[LAK + Landauer transport] Σ29 (520)[001] symmetric tilt grain boundary in fluorite NiSi2 (remark: the same calculation in r2SCAN missed its lab check on pure metals' clean boundaries; a lower structure may exist): RA = 4.55 fΩ m², average probability of electron reflection = 69.9 %, ballistic Landauer conductance per unit area = 0.1537 ×10¹⁵ S/m²
[r2SCAN + Landauer transport] fcc Ir(111)–fcc Ir(111) contact with a bcc Ta(110) interlayer 7 monolayers thick, written from the bottom layer up, lattice-matched with 6:5:6 surface cells, strains up to 0.9%, close-packed rows misoriented by 19° at the lower interface and 19° at the upper, upper lead a twin of the lower (remark: this method missed its lab check on sharp joins of pure metals; an idealized interface): RA = 1.49 fΩ m², average probability of electron reflection = 73.9 %, ballistic Landauer conductance per unit area = 0.4958 ×10¹⁵ S/m²
[r2SCAN + Landauer transport] Al-terminated θ-CuAl2(110) / Si-terminated fluorite NiSi2(111) junction, bottom-to-top order, 4:7 surface-cell match, maximum strain 2.5%, 9° twist between close-packed rows of successive crystals (remark: this method missed its lab check on sharp joins of pure metals; an idealized interface; a lower structure may exist): RA = 2.96 fΩ m², average interface reflection coefficient for electrons coming from the CuAl2 below = 74.3 %, average reflection probability of electrons arriving from the overlying NiSi2 = 63.4 %, ballistic Landauer conductance per unit area = 0.2324 ×10¹⁵ S/m²
[LAK + Landauer transport] the fcc Cu(111) / 3 O atoms per nm² / fcc Cu(111) junction, listed from the bottom up, close-packed rows parallel, the two leads twinned (remark: the same calculation in r2SCAN missed its lab check on sharp joins of pure metals; an idealized interface): RA = 0.352 fΩ m², average probability of electron reflection = 28.2 %, ballistic Landauer conductance per unit area = 0.8021 ×10¹⁵ S/m²
[PBEsol + Landauer transport] the fcc Ir(111) / 2 atomic planes of rock-salt TiN(001) / fcc Ir(111) junction, listed from the bottom up, matched at 16:11:16 surface cells, strained by up to 2.4%, each crystal's close-packed rows turned from the last one's by 4° then 4°, the two leads twinned (remark: the same calculation in r2SCAN missed its lab check on sharp joins of pure metals; an idealized interface): RA = 2.12 fΩ m², average probability of electron reflection = 80.4 %, ballistic Landauer conductance per unit area = 0.3787 ×10¹⁵ S/m²
[r2SCAN + Landauer transport] two MnP-type NiSi(010) electrodes joined by 12.3 N atoms per nm², layers listed bottom to top, close-packed directions aligned (remark: this method missed its lab check on sharp joins of pure metals; an idealized interface; a lower structure may exist): RA = 5.13 fΩ m², average probability of electron reflection = 74.1 %, ballistic Landauer conductance per unit area = 0.1444 ×10¹⁵ S/m²
[r2SCAN + Landauer transport] bcc tungsten (110) junction with an approximately 10 Å thick melt-quenched Ta3SiN2 film at the interface, most stable of 3 small samples, stacking sequence given bottom to top, close-packed rows aligned (remark: this method missed its lab check on sharp joins of pure metals; a learned potential made the glass): RA = 4.25 fΩ m², average probability of electron reflection = 77.3 %, ballistic Landauer conductance per unit area = 0.1818 ×10¹⁵ S/m²
[PBEsol + Landauer transport] superlattice intrinsic stacking fault on (1 1 1) with displacement vector 1/3[-1 -1 2] in L12 Al3Li (remark: the same calculation in r2SCAN missed its lab check on pure metals' clean boundaries): RA = 0.330 fΩ m², average probability of electron reflection = 23.3 %, ballistic Landauer conductance per unit area = 0.7054 ×10¹⁵ S/m²
[PBEsol + Landauer transport] bcc Ta(110)/fcc Al(111) interface, bottom-to-top order, 5:6 surface-cell match, maximum strain 2.3%, 19° twist between close-packed rows of successive crystals (remark: the same calculation in r2SCAN missed its lab check; an idealized interface): RA = 0.995 fΩ m², ⟨R⟩ for electrons impinging from the bottom Ta lead = 64.3 %, mean electron reflectance for downward incidence from the upper Al = 59.0 %, ballistic Landauer conductance per unit area = 0.6199 ×10¹⁵ S/m²
[LAK + Landauer transport] Σ27 (552)[1-10] symmetric tilt grain boundary in CsCl-type IrAl (remark: the same calculation in r2SCAN missed its lab check on pure metals' clean boundaries; a lower structure may exist; may not be converged): RA = 18.2 fΩ m², average probability of electron reflection = 83.7 %, ballistic Landauer conductance per unit area = 0.04589 ×10¹⁵ S/m²
[LAK + Landauer transport] C49-ZrSi2(001)/Cl (7.3 nm⁻²)/C49-ZrSi2(001) structure, layers listed bottom to top, close-packed directions aligned (remark: the same calculation in r2SCAN missed its lab check on sharp joins of pure metals; an idealized interface; may not be converged; a lower structure may exist): RA = 17.0 fΩ m², average probability of electron reflection = 86.3 %, ballistic Landauer conductance per unit area = 0.05078 ×10¹⁵ S/m²
[PBEsol + Landauer transport] W/Ti/W structure with (110)-oriented bcc W on both sides of 2 monolayers of (0001)-oriented hcp Ti, stacking listed from the bottom, 15:14:15 coincidence supercell, up to 1.3% strain, close-packed rows aligned (remark: the same calculation in r2SCAN missed its lab check on sharp joins of pure metals; an idealized interface; a layer is distorted or partly rebuilt; its magnetic state is unsure): RA = 1.90 fΩ m², average probability of electron reflection = 62.8 %, ballistic Landauer conductance per unit area = 0.3312 ×10¹⁵ S/m²
[r2SCAN + Landauer transport] bcc molybdenum (110) junction with an approximately 5 Å thick melt-quenched TiN film at the interface, most stable of 3 small samples, stacking sequence given bottom to top, close-packed rows aligned (remark: this method missed its lab check on sharp joins of pure metals; a learned potential made the glass; the film has reacted with the leads): RA = 2.26 fΩ m², average probability of electron reflection = 72.3 %, ballistic Landauer conductance per unit area = 0.3203 ×10¹⁵ S/m²
[r2SCAN + Landauer transport] asymmetric 27.8° grain boundary (2 -8 7)/(-10 4 1) (Σ13) in L12 Al3Sc (remark: this method missed its lab check on pure metals' clean boundaries): RA = 1.78 fΩ m², mean probability of electron backscattering into the (2 -8 7) grain for incidence from that grain = 50.1 %, mean probability of electron backscattering into the (-10 4 1) grain for incidence from that grain = 51.0 %, ballistic Landauer conductance per unit area = 0.2833 ×10¹⁵ S/m²
[PBEsol + Landauer transport] the Σ19 (116)[1-10] symmetric tilt grain boundary in bcc V (remark: the same calculation in r2SCAN missed its lab check; its magnetic state is unsure): RA = 0.573 fΩ m², average probability of electron reflection = 56.0 %, ballistic Landauer conductance per unit area = 0.9772 ×10¹⁵ S/m²
[LAK + Landauer transport] the D022 Al3Nb(112) / 7 atomic planes of N-terminated rock-salt TiN(111) / D022 Al3Nb(112) junction, listed from the bottom up, matched at 3:10:3 surface cells, strained by up to 3.1%, each crystal's close-packed rows turned from the last one's by 28° then 28°, the two leads aligned (remark: the same calculation in r2SCAN missed its lab check on sharp joins of pure metals; an idealized interface; sensitive to the cell, as the crystal has few channels; a lower structure may exist): RA = 21.8 fΩ m², average probability of electron reflection = 67.8 %, ballistic Landauer conductance per unit area = 0.03101 ×10¹⁵ S/m²
[LAK + Landauer transport] Σ53 (720)[001] symmetric tilt grain boundary in fcc Ir (remark: the same calculation in r2SCAN missed its lab check): RA = 0.844 fΩ m², average probability of electron reflection = 62.9 %, ballistic Landauer conductance per unit area = 0.7454 ×10¹⁵ S/m²
[LDA + Landauer transport] L12 Al3Sc(111) / about 10 Å of melt-quenched TiN / L12 Al3Sc(111) junction, lowest-energy of 3 small supercells, listed bottom upward, close-packed rows parallel, leads in a twin relation (remark: the same calculation in r2SCAN missed its lab check on sharp joins of pure metals; a learned potential made the glass; the film has reacted with the leads; its magnetic state is unsure): RA = 5.17 fΩ m², average probability of electron reflection = 73.6 %, ballistic Landauer conductance per unit area = 0.1424 ×10¹⁵ S/m²
[r2SCAN + Landauer transport] Al-rich anti-phase boundary on the (1 1 1) plane with translation vector 1/2[1 -1 1] in ScAl (CsCl structure) (remark: this method missed its lab check on pure metals' clean boundaries): RA = 4.66 fΩ m², average probability of electron reflection = 63.9 %, ballistic Landauer conductance per unit area = 0.1371 ×10¹⁵ S/m²
[LAK + Landauer transport] Σ5 (430)/(100)[001] asymmetric tilt grain boundary in bcc Nb (remark: the same calculation in r2SCAN missed its lab check; may depend on the cell's size): RA = 0.648 fΩ m², mean probability of electron backscattering into the (430) grain for incidence from that grain = 54.1 %, mean probability of electron backscattering into the (100) grain for incidence from that grain = 55.6 %, ballistic Landauer conductance per unit area = 0.8471 ×10¹⁵ S/m²
[r2SCAN + Landauer transport] the bcc Mo(110) / about 7 Å of melt-quenched MoO2 / bcc Mo(110) junction, the lowest in energy of 3 small samples, listed from the bottom up, close-packed rows parallel (remark: this method missed its lab check on sharp joins of pure metals; a learned potential made the glass; the film has reacted with the leads): RA = 8.08 fΩ m², average probability of electron reflection = 90.3 %, ballistic Landauer conductance per unit area = 0.1118 ×10¹⁵ S/m²
[r2SCAN + Landauer transport] the Σ41 (910)[001] symmetric tilt grain boundary in fcc Al (remark: this method missed its lab check): RA = 0.197 fΩ m², average probability of electron reflection = 22.4 %, ballistic Landauer conductance per unit area = 1.136 ×10¹⁵ S/m²
[r2SCAN + Landauer transport] asymmetrical tilt grain boundary Σ3 (110)/(114), rotation axis [1-10], in fcc Ag (remark: this method missed its lab check): RA = 0.0935 fΩ m², mean probability of electron backscattering into the (110) grain for incidence from that grain = 9.53 %, mean probability of electron backscattering into the (114) grain for incidence from that grain = 5.81 %, ballistic Landauer conductance per unit area = 0.8206 ×10¹⁵ S/m²
[LAK + Landauer transport] Σ17 (223)[1-10] symmetric tilt grain boundary in rock-salt HfN (remark: the same calculation in r2SCAN missed its lab check on pure metals' clean boundaries; a lower structure may exist): RA = 3.62 fΩ m², average probability of electron reflection = 80.9 %, ballistic Landauer conductance per unit area = 0.2235 ×10¹⁵ S/m²
[PBEsol + Landauer transport] bcc Nb(110)/fcc Cu(111) interface, bottom-to-top order, 10:14 surface-cell match, maximum strain 1.6%, 9° twist between close-packed rows of successive crystals (remark: the same calculation in r2SCAN missed its lab check; an idealized interface): RA = 0.687 fΩ m², ⟨R⟩ for electrons impinging from the bottom Nb lead = 62.1 %, mean electron reflectance for downward incidence from the upper Cu = 36.0 %, ballistic Landauer conductance per unit area = 0.7138 ×10¹⁵ S/m²
[LAK + Landauer transport] the (22-49)[1-100] symmetric tilt grain boundary in hcp Ru (remark: the same calculation in r2SCAN missed its lab check): RA = 0.695 fΩ m², average probability of electron reflection = 55.2 %, ballistic Landauer conductance per unit area = 0.7940 ×10¹⁵ S/m²
[PBEsol + Landauer transport] fcc Cu(111) / 3 atomic planes of Ta-terminated rock-salt TaN(111) / hcp Ru(0001) junction, stack listed bottom to top, 13:9:12 surface unit cells, maximum strain 1.4%, twist between close-packed rows of successive crystals 14° then 30° (remark: the same calculation in r2SCAN missed its lab check on sharp joins of pure metals; an idealized interface): RA = 1.22 fΩ m², ⟨R⟩ for electrons impinging from the bottom Cu lead = 54.0 %, mean electron reflectance for downward incidence from the upper Ru = 70.3 %, ballistic Landauer conductance per unit area = 0.5102 ×10¹⁵ S/m²
[LAK + Landauer transport] the asymmetric 41.0° grain boundary (1 -11 7)/(3 -3 1) (Σ57) in CsCl-type NiAl (remark: the same calculation in r2SCAN missed its lab check on pure metals' clean boundaries; a form of nearly equal energy has another resistance): RA = 1.09 fΩ m², mean probability of electron backscattering into the (1 -11 7) grain for incidence from that grain = 52.4 %, mean probability of electron backscattering into the (3 -3 1) grain for incidence from that grain = 53.4 %, ballistic Landauer conductance per unit area = 0.4869 ×10¹⁵ S/m²
[r2SCAN + Landauer transport] bcc W(110)/fcc Ir(111) interface, bottom-to-top order, 14:15 surface-cell match, maximum strain 1.4%, 11° twist between close-packed rows of successive crystals (remark: this method missed its lab check; an idealized interface): RA = 1.44 fΩ m², ⟨R⟩ for electrons impinging from the bottom W lead = 47.4 %, mean electron reflectance for downward incidence from the upper Ir = 76.9 %, ballistic Landauer conductance per unit area = 0.4329 ×10¹⁵ S/m²
[PBEsol + Landauer transport] CsCl-type RhAl(110) / CsCl-type IrAl(110) junction, layers bottom-up, max. strain 0.3%, close-packed directions parallel (remark: the same calculation in r2SCAN missed its lab check on sharp joins of pure metals; an idealized interface): RA = 1.52 fΩ m², average interface reflection coefficient for electrons coming from the RhAl below = 43.2 %, average reflection probability of electrons arriving from the overlying IrAl = 28.6 %, ballistic Landauer conductance per unit area = 0.2362 ×10¹⁵ S/m²
[LAK + Landauer transport] the Σ27 (552)[1-10] symmetric tilt grain boundary in fcc Rh (remark: the same calculation in r2SCAN missed its lab check): RA = 0.427 fΩ m², average probability of electron reflection = 49.5 %, ballistic Landauer conductance per unit area = 1.159 ×10¹⁵ S/m²
[LAK + Landauer transport] Σ17 (223)[1-10] symmetric tilt grain boundary in rock-salt ZrN (remark: the same calculation in r2SCAN missed its lab check on pure metals' clean boundaries): RA = 3.16 fΩ m², average probability of electron reflection = 78.5 %, ballistic Landauer conductance per unit area = 0.2481 ×10¹⁵ S/m²